Q: What does B3LYP give for Ca at the Sn position (Ca$_{\mathrm{Sn}}$) in cubic barium stannate in Pm$\bar{3}$m (substituted fraction x = 1/8) (remark: doubtful)?
A: The total magnetic moment per cell is 0.500 Bohr magnetons and the max. atomic spin moment m$_{s}$ is 0.048 Bohr magnetons.

Task: estimate the AM05 result for Ru at the Cu position (Ru$_{\mathrm{Cu}}$) in delafossite copper indium oxide (substituted fraction x = 1/7).
Answer: total magnetic moment per cell 3.074 Bohr magnetons and max. atomic spin moment m$_{s}$ 2.261 Bohr magnetons

Q: What does B1WC give for Sb substituting for S (site 3 of 8) in Mg2HgZn5S8 in P3m1 (1 in 24) (remark: doubtful)?
A: The total magnetic moment per cell is 0.000 Bohr magnetons and the max. atomic spin moment m$_{s}$ is 0.000 Bohr magnetons.

Q: What does r2SCAN give for a neutral Bi vacancy (V$_{\mathrm{Bi}}$) (site 2 of 2) in TiBi$_{2}$FeO$_{6}$ in R3 (30 atoms per supercell)?
A: The total magnetic moment per cell is 15 Bohr magnetons and the max. atomic spin moment m$_{s}$ is 4.045 Bohr magnetons.

Q: What does GAM give for Re at the In position (Re$_{\mathrm{In}}$) in orthorhombic lanthanum indate (Re doping level: 25%)?
A: The total magnetic moment per cell is 2.001 Bohr magnetons and the max. atomic spin moment m$_{s}$ is 1.654 Bohr magnetons.

Q: What does TM give for As at the S position (As$_{\mathrm{S}}$) (site 2 of 2) in selenium monosulfide in P2$_{1}$2$_{1}$2$_{1}$ (substituted fraction x = 1/16)?
A: The total magnetic moment per cell is 0.999 Bohr magnetons and the max. atomic spin moment m$_{s}$ is 0.255 Bohr magnetons.

Q: What does PBEsol give for Rh substituting for Ni in BaNiO2 in Cmcm (1 in 8) (remark: doubtful)?
A: The total magnetic moment per cell is 0.333 Bohr magnetons and the max. atomic spin moment m$_{s}$ is 0.063 Bohr magnetons.

Task: estimate the BEEF-vdW result for a neutral I vacancy (V$_{\mathrm{I}}$) in NbCl$_{2}$BrI in Immm (30 atoms per supercell).
Answer: total magnetic moment per cell 0.999 Bohr magnetons and max. atomic spin moment m$_{s}$ 0.179 Bohr magnetons

Task: estimate the r2SCAN result for Ga substituting for Si (site 1 of 2) in MgZnSiO4 in Cm (1 in 4).
Answer: total magnetic moment per cell 1 Bohr magnetons and max. atomic spin moment m$_{s}$ 0.653 Bohr magnetons

Task: estimate the r2SCAN+D4 result for a neutral F interstitial in NaSr3Be3B3O9F4 in R3m (46-atom cell).
Answer: total magnetic moment per cell 1 Bohr magnetons and max. atomic spin moment m$_{s}$ 0.267 Bohr magnetons

Task: estimate the PBEsol result for As at the Se position (As$_{\mathrm{Se}}$) in kesterite-type Ag$_{2}$ZnGeSe$_{4}$ (substituted fraction x = 1/16) (remark: doubtful: the moment doesn't fit the electron count, so bands are partly filled on this k-mesh).
Answer: total magnetic moment per cell 0.775 Bohr magnetons and max. atomic spin moment m$_{s}$ 0.155 Bohr magnetons

Q: What does optPBE-vdW give for a neutral Bi vacancy (V$_{\mathrm{Bi}}$) (site 1 of 3) in Bi$_{3}$SbSeTe$_{5}$ in Cm (30 atoms per supercell) (remark: doubtful)?
A: The total magnetic moment per cell is 0.331 Bohr magnetons and the max. atomic spin moment m$_{s}$ is 0.054 Bohr magnetons.

Task: estimate the PBEsol result for W at the Mo position (W$_{\mathrm{Mo}}$) (site 1 of 2) in alpha-nickel molybdate in C2/m (substituted fraction x = 1/4).
Answer: total magnetic moment per cell 8 Bohr magnetons and max. atomic spin moment m$_{s}$ 1.532 Bohr magnetons

Task: estimate the PBEsol result for a neutral Sc vacancy (V$_{\mathrm{Sc}}$) (site 1 of 2) in ScAlN$_{2}$ in P2/m (24 atoms per supercell) (remark: doubtful: the moment doesn't fit the electron count, so bands are partly filled on this k-mesh).
Answer: total magnetic moment per cell 2.011 Bohr magnetons and max. atomic spin moment m$_{s}$ 0.282 Bohr magnetons

Q: What does r2SCAN+D3(BJ) give for Bi at the Te position (Bi$_{\mathrm{Te}}$) (site 1 of 2) in Cd$_{6}$SSe$_{3}$Te$_{2}$ in Pm (substituted fraction x = 1/8)?
A: The total magnetic moment per cell is 1 Bohr magnetons and the max. atomic spin moment m$_{s}$ is 0.230 Bohr magnetons.

Task: estimate the r2SCAN result for La substituting for Nd in NdP in Fm-3m (1 in 16).
Answer: total magnetic moment per cell 45.02 Bohr magnetons and max. atomic spin moment m$_{s}$ 3.040 Bohr magnetons

Task: estimate the mTASK result for W at the Re position (W$_{\mathrm{Re}}$) in LiBa$_{2}$ReN$_{4}$ in P2$_{1}$/m (W doping level: 12.5%).
Answer: total magnetic moment per cell 1 Bohr magnetons and max. atomic spin moment m$_{s}$ 0.540 Bohr magnetons

Task: estimate the LDA result for a neutral O interstitial in MgV2O2F6 in C2 (33-atom cell).
Answer: total magnetic moment per cell 6 Bohr magnetons and max. atomic spin moment m$_{s}$ 1.058 Bohr magnetons

Task: estimate the optB88-vdW result for Fe substituting for Sn in Sr2SnO4 in Cmce (1 in 4).
Answer: total magnetic moment per cell 2 Bohr magnetons and max. atomic spin moment m$_{s}$ 1.684 Bohr magnetons

Task: estimate the vdW-DF-cx result for Pb substituting for In in a sheet of InGaTe2 (1 in 9).
Answer: total magnetic moment per cell 0.972 Bohr magnetons and max. atomic spin moment m$_{s}$ 0.202 Bohr magnetons

Q: What does r2SCAN give for Co at the In position (Co$_{\mathrm{In}}$) in pyrochlore-type indium disilicate (substituted fraction x = 1/8)?
A: The total magnetic moment per cell is 4 Bohr magnetons and the max. atomic spin moment m$_{s}$ is 2.935 Bohr magnetons.

Task: estimate the r2SCAN+rVV10 result for a neutral Ni vacancy (Vac$_{\mathrm{Ni}}$) in Ni$_{2}$VPO$_{7}$ in Cm (33 atoms per supercell).
Answer: total magnetic moment per cell 8 Bohr magnetons and max. atomic spin moment m$_{s}$ 1.683 Bohr magnetons

Q: What does PBEsol give for In at the Pt position (In$_{\mathrm{Pt}}$) in K$_{3}$PtH$_{5}$ in P4/mbm (substituted fraction x = 1/4)?
A: The total magnetic moment per cell is 0.996 Bohr magnetons and the max. atomic spin moment m$_{s}$ is 0.011 Bohr magnetons.

Task: estimate the PBEsol+SOC result for Bi at the Mg position (Bi$_{\mathrm{Mg}}$) in magnesium fluoride in Pbcn (substituted fraction x = 1/8) (remark: doubtful: the moment doesn't fit the electron count, so bands are partly filled on this k-mesh).
Answer: total magnetic moment per cell 0.696 Bohr magnetons, max. atomic spin moment m$_{s}$ 0.298 Bohr magnetons and maximum absolute site-resolved orbital moment m$_{orb}$ 0.233 Bohr magnetons

Task: estimate the r2SCAN+rVV10 result for Se substituting for O (site 2 of 2) in Ta2VO6 in P42/mnm (1 in 24) (remark: not the ground state).
Answer: total magnetic moment per cell 12 Bohr magnetons and max. atomic spin moment m$_{s}$ 2.283 Bohr magnetons

Q: What does PBEsol give for B substituting for Si in Li2CdSiO4 in Pmn21 (1 in 4)?
A: The total magnetic moment per cell is 1 Bohr magnetons and the max. atomic spin moment m$_{s}$ is 0.224 Bohr magnetons.

Q: What does PBEsol give for Mo substituting for V in Bi4V2O11 in P-1 (1 in 4)?
A: The total magnetic moment per cell is 1 Bohr magnetons.

Task: estimate the HSE06 result for Zn at the Ga position (Zn$_{\mathrm{Ga}}$) (site 1 of 3) in Ga$_{3}$AlN$_{3}$P in Pm (substituted fraction x = 1/12) (remark: doubtful).
Answer: total magnetic moment per cell 0.000 Bohr magnetons and max. atomic spin moment m$_{s}$ 0.000 Bohr magnetons

Task: estimate the AM05+U result for Gd at the Cd position (Gd$_{\mathrm{Cd}}$) in chalcopyrite cadmium tin arsenide (substituted fraction x = 1/8) (remark: doubtful).
Answer: total magnetic moment per cell 7.142 Bohr magnetons and max. atomic spin moment m$_{s}$ 6.938 Bohr magnetons

Q: What does r2SCAN+D3(BJ) give for a neutral Hf vacancy (V$_{\mathrm{Hf}}$) (site 1 of 4) in Hf$_{4}$ZrSSe$_{9}$ in P3m1 (45 atoms per supercell) (remark: doubtful: the moment doesn't fit the electron count, so bands are partly filled on this k-mesh)?
A: The total magnetic moment per cell is 2.25 Bohr magnetons and the max. atomic spin moment m$_{s}$ is 0.298 Bohr magnetons.

Task: estimate the PBEsol result for Hg at the In position (Hg$_{\mathrm{In}}$) (site 2 of 2) in CaIn$_{2}$TiO$_{6}$ in R3 (substituted fraction x = 1/14).
Answer: total magnetic moment per cell 1 Bohr magnetons and max. atomic spin moment m$_{s}$ 0.145 Bohr magnetons

Q: What does AM05 give for a neutral Sb vacancy (V$_{\mathrm{Sb}}$) in Ga$_{4}$P$_{3}$Sb in I$\bar{4}$2m (32 atoms per supercell) (remark: doubtful)?
A: The total magnetic moment per cell is 0.912 Bohr magnetons.